Relaxed structures from a DFT study of TiO2 (I41/amd); anatase structure, in shear on (010) along [100]

They can include metastable forms, forms that only their symmetry keeps from distorting, and reference structures, such as a clean host or a free molecule. Many lattices were held, and may come from another functional.

The crystal (TiO2), relaxed in r2SCAN with its shear strain held at 1.4% and its other strains free:
{"group": "Fddd", "origin": 2, "cell": {"a": 5.304, "b": 5.379, "c": 9.583}, "sites": [["O", "16g", 0.125, 0.125, 0.4178], ["Ti", "8b", 0.125, 0.125, 0.625]]}

The crystal (TiO2), relaxed in r2SCAN with its shear strain held at 3.5% and its other strains free:
{"group": "C2/c", "cell": {"a": 5.248, "b": 9.587, "c": 3.776, "beta": 133.98}, "sites": [["O", "4e", 0, 0.0821, 0.25], ["O", "4e", 0, 0.3321, 0.75], ["Ti", "4e", 0, 0.1251, 0.75]]}

The crystal (TiO2), relaxed in r2SCAN with its shear strain held at 7% and its other strains free:
{"group": "C2/c", "cell": {"a": 5.153, "b": 9.597, "c": 3.773, "beta": 132.91}, "sites": [["O", "4e", 0, 0.0818, 0.25], ["O", "4e", 0, 0.3318, 0.75], ["Ti", "4e", 0, 0.1253, 0.75]]}

The crystal (TiO2), relaxed in r2SCAN with its shear strain held at 10.5% and its other strains free:
{"group": "C2/c", "cell": {"a": 5.058, "b": 9.615, "c": 3.767, "beta": 131.79}, "sites": [["O", "4e", 0, 0.0813, 0.25], ["O", "4e", 0, 0.3313, 0.75], ["Ti", "4e", 0, 0.1256, 0.75]]}

The crystal (TiO2), relaxed in r2SCAN with its shear strain held at 14% and its other strains free:
{"group": "C2/c", "cell": {"a": 4.963, "b": 9.641, "c": 3.757, "beta": 130.58}, "sites": [["O", "4e", 0, 0.0807, 0.25], ["O", "4e", 0, 0.3304, 0.75], ["Ti", "4e", 0, 0.1263, 0.75]]}

The crystal (TiO2), relaxed in r2SCAN with its shear strain held at 17.5% and its other strains free:
{"group": "C2/c", "cell": {"a": 4.868, "b": 9.679, "c": 3.743, "beta": 129.29}, "sites": [["O", "4e", 0, 0.0799, 0.25], ["O", "4e", 0, 0.3294, 0.75], ["Ti", "4e", 0, 0.1271, 0.75]]}

The crystal (TiO2), relaxed in r2SCAN with its shear strain held at 21% and its other strains free:
{"group": "C2/c", "cell": {"a": 4.772, "b": 9.732, "c": 3.724, "beta": 127.89}, "sites": [["O", "4e", 0, 0.0788, 0.25], ["O", "4e", 0, 0.3279, 0.75], ["Ti", "4e", 0, 0.1281, 0.75]]}

The crystal (TiO2), relaxed in r2SCAN with its shear strain held at 24.5% and its other strains free:
{"group": "C2/c", "cell": {"a": 4.677, "b": 9.805, "c": 3.699, "beta": 126.37}, "sites": [["O", "4e", 0, 0.0775, 0.25], ["O", "4e", 0, 0.3262, 0.75], ["Ti", "4e", 0, 0.1294, 0.75]]}

The crystal (TiO2), relaxed in r2SCAN with its shear strain held at 28% and its other strains free:
{"group": "C2/c", "cell": {"a": 4.584, "b": 9.889, "c": 3.669, "beta": 124.73}, "sites": [["O", "4e", 0, 0.0763, 0.25], ["O", "4e", 0, 0.3242, 0.75], ["Ti", "4e", 0, 0.1308, 0.75]]}

The crystal (TiO2), relaxed in r2SCAN with its shear strain held at 31.5% and its other strains free:
{"group": "C2/c", "cell": {"a": 4.495, "b": 9.988, "c": 3.634, "beta": 122.94}, "sites": [["O", "4e", 0, 0.0751, 0.25], ["O", "4e", 0, 0.322, 0.75], ["Ti", "4e", 0, 0.1323, 0.75]]}

The crystal (TiO2), relaxed in r2SCAN with its shear strain held at 35% and its other strains free:
{"group": "C2/c", "cell": {"a": 4.416, "b": 10.092, "c": 3.597, "beta": 121.01}, "sites": [["O", "4e", 0, 0.0742, 0.25], ["O", "4e", 0, 0.3197, 0.75], ["Ti", "4e", 0, 0.1338, 0.75]]}

The crystal (TiO2), relaxed in r2SCAN with its shear strain held at 42% and its other strains free:
{"group": "C2/c", "cell": {"a": 4.292, "b": 10.357, "c": 3.509, "beta": 116.61}, "sites": [["O", "4e", 0, 0.0735, 0.25], ["O", "4e", 0, 0.3145, 0.75], ["Ti", "4e", 0, 0.1377, 0.75]]}

The crystal (TiO2), relaxed in r2SCAN with its shear strain held at 38.5% and its other strains free:
{"group": "C2/c", "cell": {"a": 4.347, "b": 10.22, "c": 3.553, "beta": 118.87}, "sites": [["O", "4e", 0, 0.0736, 0.25], ["O", "4e", 0, 0.3171, 0.75], ["Ti", "4e", 0, 0.1358, 0.75]]}

The crystal (TiO2), relaxed in PBEsol with its shear strain held at 1.4% and its other strains free:
{"group": "Fddd", "origin": 2, "cell": {"a": 5.294, "b": 5.369, "c": 9.553}, "sites": [["O", "16g", 0.125, 0.125, 0.4175], ["Ti", "8b", 0.125, 0.125, 0.625]]}

The crystal (TiO2), relaxed in PBEsol with its shear strain held at 3.5% and its other strains free:
{"group": "C2/c", "cell": {"a": 5.238, "b": 9.555, "c": 3.769, "beta": 133.98}, "sites": [["O", "4e", 0, 0.0824, 0.25], ["O", "4e", 0, 0.3325, 0.75], ["Ti", "4e", 0, 0.1251, 0.75]]}

The crystal (TiO2), relaxed in PBEsol with its shear strain held at 7% and its other strains free:
{"group": "C2/c", "cell": {"a": 5.143, "b": 9.567, "c": 3.765, "beta": 132.91}, "sites": [["O", "4e", 0, 0.0821, 0.25], ["O", "4e", 0, 0.3321, 0.75], ["Ti", "4e", 0, 0.1253, 0.75]]}

The crystal (TiO2), relaxed in PBEsol with its shear strain held at 10.5% and its other strains free:
{"group": "C2/c", "cell": {"a": 5.048, "b": 9.587, "c": 3.759, "beta": 131.79}, "sites": [["O", "4e", 0, 0.0816, 0.25], ["O", "4e", 0, 0.3316, 0.75], ["Ti", "4e", 0, 0.1257, 0.75]]}

The crystal (TiO2), relaxed in PBEsol with its shear strain held at 14% and its other strains free:
{"group": "C2/c", "cell": {"a": 4.951, "b": 9.617, "c": 3.749, "beta": 130.59}, "sites": [["O", "4e", 0, 0.0808, 0.25], ["O", "4e", 0, 0.3308, 0.75], ["Ti", "4e", 0, 0.1263, 0.75]]}

The crystal (TiO2), relaxed in PBEsol with its shear strain held at 17.5% and its other strains free:
{"group": "C2/c", "cell": {"a": 4.855, "b": 9.656, "c": 3.736, "beta": 129.32}, "sites": [["O", "4e", 0, 0.0799, 0.25], ["O", "4e", 0, 0.3297, 0.75], ["Ti", "4e", 0, 0.1271, 0.75]]}

The crystal (TiO2), relaxed in PBEsol with its shear strain held at 21% and its other strains free:
{"group": "C2/c", "cell": {"a": 4.758, "b": 9.713, "c": 3.717, "beta": 127.94}, "sites": [["O", "4e", 0, 0.0788, 0.25], ["O", "4e", 0, 0.3283, 0.75], ["Ti", "4e", 0, 0.1281, 0.75]]}

The crystal (TiO2), relaxed in PBEsol with its shear strain held at 24.5% and its other strains free:
{"group": "C2/c", "cell": {"a": 4.661, "b": 9.786, "c": 3.692, "beta": 126.44}, "sites": [["O", "4e", 0, 0.0774, 0.25], ["O", "4e", 0, 0.3266, 0.75], ["Ti", "4e", 0, 0.1293, 0.75]]}

The crystal (TiO2), relaxed in PBEsol with its shear strain held at 28% and its other strains free:
{"group": "C2/c", "cell": {"a": 4.566, "b": 9.871, "c": 3.664, "beta": 124.84}, "sites": [["O", "4e", 0, 0.076, 0.25], ["O", "4e", 0, 0.3247, 0.75], ["Ti", "4e", 0, 0.1306, 0.75]]}

The crystal (TiO2), relaxed in PBEsol with its shear strain held at 31.5% and its other strains free:
{"group": "C2/c", "cell": {"a": 4.473, "b": 9.974, "c": 3.63, "beta": 123.1}, "sites": [["O", "4e", 0, 0.0745, 0.25], ["O", "4e", 0, 0.3225, 0.75], ["Ti", "4e", 0, 0.132, 0.75]]}

The crystal (TiO2), relaxed in PBEsol with its shear strain held at 35% and its other strains free:
{"group": "C2/c", "cell": {"a": 4.386, "b": 10.084, "c": 3.594, "beta": 121.23}, "sites": [["O", "4e", 0, 0.0733, 0.25], ["O", "4e", 0, 0.3202, 0.75], ["Ti", "4e", 0, 0.1334, 0.75]]}

The crystal (TiO2), relaxed in PBEsol with its shear strain held at 38.5% and its other strains free:
{"group": "C2/c", "cell": {"a": 4.307, "b": 10.21, "c": 3.551, "beta": 119.18}, "sites": [["O", "4e", 0, 0.0723, 0.25], ["O", "4e", 0, 0.3177, 0.75], ["Ti", "4e", 0, 0.1351, 0.75]]}

The crystal (TiO2), relaxed in PBEsol with its shear strain held at 45.5% and its other strains free:
{"group": "C2/c", "cell": {"a": 4.186, "b": 10.551, "c": 3.451, "beta": 114.49}, "sites": [["O", "4e", 0, 0.0723, 0.25], ["O", "4e", 0, 0.3123, 0.75], ["Ti", "4e", 0, 0.1394, 0.75]]}

The crystal (TiO2), relaxed in PBEsol with its shear strain held at 42% and its other strains free:
{"group": "C2/c", "cell": {"a": 4.241, "b": 10.351, "c": 3.506, "beta": 116.96}, "sites": [["O", "4e", 0, 0.072, 0.25], ["O", "4e", 0, 0.3152, 0.75], ["Ti", "4e", 0, 0.137, 0.75]]}

The crystal (TiO2), relaxed in RPBE with its shear strain held at 1.4% and its other strains free:
{"group": "Fddd", "origin": 2, "cell": {"a": 5.368, "b": 5.444, "c": 9.8}, "sites": [["O", "16g", 0.125, 0.125, 0.4193], ["Ti", "8b", 0.125, 0.125, 0.625]]}

The crystal (TiO2), relaxed in RPBE with its shear strain held at 3.5% and its other strains free:
{"group": "C2/c", "cell": {"a": 5.311, "b": 9.802, "c": 3.822, "beta": 133.98}, "sites": [["O", "4e", 0, 0.0807, 0.25], ["O", "4e", 0, 0.3307, 0.75], ["Ti", "4e", 0, 0.1251, 0.75]]}

The crystal (TiO2), relaxed in RPBE with its shear strain held at 7% and its other strains free:
{"group": "C2/c", "cell": {"a": 5.216, "b": 9.812, "c": 3.817, "beta": 132.88}, "sites": [["O", "4e", 0, 0.0804, 0.25], ["O", "4e", 0, 0.3303, 0.75], ["Ti", "4e", 0, 0.1254, 0.75]]}

The crystal (TiO2), relaxed in RPBE with its shear strain held at 10.5% and its other strains free:
{"group": "C2/c", "cell": {"a": 5.12, "b": 9.83, "c": 3.807, "beta": 131.69}, "sites": [["O", "4e", 0, 0.0801, 0.25], ["O", "4e", 0, 0.3297, 0.75], ["Ti", "4e", 0, 0.1261, 0.75]]}

The crystal (TiO2), relaxed in RPBE with its shear strain held at 14% and its other strains free:
{"group": "C2/c", "cell": {"a": 5.026, "b": 9.851, "c": 3.794, "beta": 130.43}, "sites": [["O", "4e", 0, 0.0796, 0.25], ["O", "4e", 0, 0.3289, 0.75], ["Ti", "4e", 0, 0.1269, 0.75]]}

The crystal (TiO2), relaxed in RPBE with its shear strain held at 17.5% and its other strains free:
{"group": "C2/c", "cell": {"a": 4.932, "b": 9.888, "c": 3.776, "beta": 129.06}, "sites": [["O", "4e", 0, 0.0789, 0.25], ["O", "4e", 0, 0.3277, 0.75], ["Ti", "4e", 0, 0.1281, 0.75]]}

The crystal (TiO2), relaxed in RPBE with its shear strain held at 21% and its other strains free:
{"group": "C2/c", "cell": {"a": 4.839, "b": 9.94, "c": 3.754, "beta": 127.57}, "sites": [["O", "4e", 0, 0.0781, 0.25], ["O", "4e", 0, 0.3262, 0.75], ["Ti", "4e", 0, 0.1294, 0.75]]}

The crystal (TiO2), relaxed in RPBE with its shear strain held at 24.5% and its other strains free:
{"group": "C2/c", "cell": {"a": 4.75, "b": 10.004, "c": 3.724, "beta": 125.92}, "sites": [["O", "4e", 0, 0.0775, 0.25], ["O", "4e", 0, 0.3245, 0.75], ["Ti", "4e", 0, 0.131, 0.75]]}

The crystal (TiO2), relaxed in RPBE with its shear strain held at 28% and its other strains free:
{"group": "C2/c", "cell": {"a": 4.671, "b": 10.081, "c": 3.688, "beta": 124.08}, "sites": [["O", "4e", 0, 0.0771, 0.25], ["O", "4e", 0, 0.3225, 0.75], ["Ti", "4e", 0, 0.1331, 0.75]]}

The crystal (TiO2), relaxed in RPBE with its shear strain held at 31.5% and its other strains free:
{"group": "C2/c", "cell": {"a": 4.605, "b": 10.169, "c": 3.65, "beta": 122.08}, "sites": [["O", "4e", 0, 0.077, 0.25], ["O", "4e", 0, 0.3203, 0.75], ["Ti", "4e", 0, 0.1353, 0.75]]}

The crystal (TiO2), relaxed in RPBE with its shear strain held at 36.75% and its other strains free:
{"group": "C2/c", "cell": {"a": 4.527, "b": 10.412, "c": 3.574, "beta": 118.63}, "sites": [["O", "4e", 0, 0.0778, 0.25], ["O", "4e", 0, 0.3161, 0.75], ["Ti", "4e", 0, 0.1395, 0.75]]}

The crystal (TiO2), relaxed in RPBE with its shear strain held at 35% and its other strains free:
{"group": "C2/c", "cell": {"a": 4.546, "b": 10.319, "c": 3.6, "beta": 119.85}, "sites": [["O", "4e", 0, 0.0773, 0.25], ["O", "4e", 0, 0.3175, 0.75], ["Ti", "4e", 0, 0.138, 0.75]]}
